Computed values

Crystal  Space group  Method  Result
Co$_{3}$Ge  Cmcm, No. 63  DFT-r2SCAN  resistivity–mean free path product along the worst axis 14.4 ×10⁻¹⁶ Ω m²; degree of spin polarization of the current 75 %
MgCu2Ge  Cmcm  DFT-r2SCAN  resistivity–mean free path product along the worst axis 13.2 ×10⁻¹⁶ Ω m²
TiMn$_{2}$Rh$_{3}$  Cmmm, No. 65  DFT-r2SCAN  resistivity–mean free path product along the worst axis 31.6 ×10⁻¹⁶ Ω m²; degree of spin polarization of the current -8 %
TaCoAs  P-62m  DFT-r2SCAN  resistivity–mean free path product along the worst axis 25.0 ×10⁻¹⁶ Ω m²